DFT results

1. tungsten digermanide (WGe2) (space group Pnma): r2SCAN + SOC (remark: The undoped crystal's own electrons and holes change the coefficient by 10 μV/K or more up to 10²¹ per cm³ at 300 K, up to 10²¹ at 600 K and up to 10²¹ at 900 K, and the second set's often at heavier doping and lower temperature too. Those values hang on the overlap, and on giving electrons and holes the same relaxation time. HSE06 gives these bands no gap) undoped Seebeck coefficient (c, 300 K) -6 μV/K
2. CuAu-ordered copper aluminium disulphide, Gd incorporated on the Cu sublattice (Gd_Cu): r2SCAN with HSE06 band edges unpaired electrons outside 4f shells (charge +2) 0.00, unpaired electrons outside 4f shells (charge 0) 0.00, unpaired electrons outside 4f shells (charge -1) 1, unpaired electrons outside 4f shells (charge -2) 0.00
3. Ba2ZnMoO6 (space group Fm-3m), Co on Zn's site, in the growth that favours it most: r2SCAN with HSE06 band edges (remark: further charges may be stable) formation energy with Fermi level at valence band top (charge 0) 0.04 eV
4. V2MnGa (space group Immm): r2SCAN + SOC orbital moments (spins along b, Mn) 0.011 μB, orbital moments (spins along a, Mn) 0.011 μB
5. Ca8N5 (space group F-43m): r2SCAN meta-GGA energy above hull 44 meV/atom, cohesive energy 4.02 eV/atom
6. Na2NiH5 (space group P4/mmm): r2SCAN meta-GGA daylight through a 10 nm film 83 %
7. Cu2MnBr8 (space group P-1): r2SCAN+U+rVV10 electron mass within layers 3.6 m_e, electron density of states mass 4.8 m_e, effective density of conduction states at 300 K 2.6e+20 per cm³, distance to the next conduction band of its spin 0.02 eV, hole mass 2.8 m_e, hole mass within layers 2.1 m_e
8. caesium-I: optB86b-vdW (remark: from a calculation that gave no moduli) elastic constant C11 2.5 GPa, elastic constant C12 2.1 GPa, elastic constant C13 2.1 GPa, elastic constant C33 2.5 GPa, elastic constant C44 1.6 GPa, elastic constant C66 1.6 GPa; vs observed: C11 2.47 GPa (bcc, single crystal, 78 K), C12 2.06 GPa (cubic, single crystal, 78 K), C44 1.44 GPa (bcc, single crystal, 280 K)
9. Rb2OsBr5Cl (space group I4mm), 189Os Mössbauer spectrum: r2SCAN+rVV10 quadrupole coupling (Os) 22.09 mm/s, field gradient Vzz (Os) 31.0 ×10²¹ V/m², field gradient's asymmetry (Os) 0.00
10. Ca4AuInPb2 (space group R-3m): r2SCAN meta-GGA field gradient Vzz (Au) 2.42 ×10²¹ V/m², field gradient's asymmetry (Au) 0.00, quadrupole coupling size (Au) 32.0 MHz, highest NQR line (Au) 16.0 MHz
11. Gd2W4O15 (space group P21/c), at 300 K: r2SCAN meta-GGA lattice thermal conductivity 1.3 W/(m K), isotopically pure lattice thermal conductivity 1.3 W/(m K), lattice thermal conductivity in 100 nm grains 1.1 W/(m K), lattice thermal diffusivity 0.70 mm²/s, heat capacity weighted anharmonic linewidth percent of frequency 3.1
12. LaY2Ni (space group Pnma): r2SCAN meta-GGA field gradient Vzz (La) 10.2 ×10²¹ V/m², field gradient's asymmetry (La) 0.14, quadrupole coupling size (La) 50.8 MHz, highest NQR line (La) 10.9 MHz, field gradient Vzz (Y) 4.06 ×10²¹ V/m², field gradient's asymmetry (Y) 0.74